First-principles data

Formula	Space group	Method	Result
C$_{12}$H$_{12}$BIN$_{8}$Pb	P$\bar{1}$	r2SCAN+rVV10	electron affinity of an isolated layer 0.86 eV; overall nucleus-to-nucleus thickness of the 2D sheet 11.29 Å; bulk interlayer spacing 10.06 Å; closest atomic contact between neighboring layers 2.43 Å
lead telluride	I4/mmm	r2SCAN+rVV10	electron affinity of an isolated layer 3.15 eV; overall nucleus-to-nucleus thickness of the 2D sheet 3.26 Å; layer strain upon isolation from the bulk -0.3 %; bulk interlayer spacing 6.83 Å; closest atomic contact between neighboring layers 3.83 Å
C$_{14}$H$_{9}$Cu$_{2}$N$_{5}$S$_{2}$	P2$_{1}$	r2SCAN+rVV10	electron affinity of an isolated layer 2.05 eV; overall nucleus-to-nucleus thickness of the 2D sheet 12.39 Å; bulk interlayer spacing 8.45 Å; closest atomic contact between neighboring layers 2.40 Å
LiS$_{2}$Tl$_{3}$	C2/m	r2SCAN+rVV10	electron affinity of an isolated layer 2.87 eV; overall nucleus-to-nucleus thickness of the 2D sheet 5.86 Å; bulk interlayer spacing 8.22 Å; closest atomic contact between neighboring layers 3.56 Å
MnHfSe3	Ama2	r2SCAN+rVV10	electron affinity of an isolated layer 4.91 eV; overall nucleus-to-nucleus thickness of the 2D sheet 6.51 Å; bulk interlayer spacing 9.55 Å; closest atomic contact between neighboring layers 3.63 Å
molybdenum ditelluride	P6$_{3}$mc	r2SCAN+rVV10	electron affinity of an isolated layer 3.90 eV; overall nucleus-to-nucleus thickness of the 2D sheet 3.59 Å; layer strain upon isolation from the bulk -0.2 %; bulk interlayer spacing 7.18 Å; closest atomic contact between neighboring layers 4.08 Å
bismuth selenide	R$\bar{3}$m	r2SCAN+rVV10	electron affinity of an isolated layer 4.99 eV; overall nucleus-to-nucleus thickness of the 2D sheet 7.00 Å; layer strain upon isolation from the bulk -0.4 %; bulk interlayer spacing 9.78 Å; closest atomic contact between neighboring layers 3.69 Å
AuClTe	P2$_{1}$/c	r2SCAN+rVV10	electron affinity of an isolated layer 4.99 eV; overall nucleus-to-nucleus thickness of the 2D sheet 3.83 Å; bulk interlayer spacing 6.05 Å; closest atomic contact between neighboring layers 3.32 Å